Calculated properties

According to PBEsol, cubic perovskite RbCdF3 has a lattice constant a of 4.419 Å. As measured, RbCdF3 (Pm-3m) has a = 4.399 Å (cubic perovskite).
At the r2SCAN+D3(BJ) level, Mo1 Nb2 Se8 W1 (#25) shows a lattice constant a of 3.384 Å, a lattice constant b of 12.85 Å and a lattice constant c of 5.858 Å.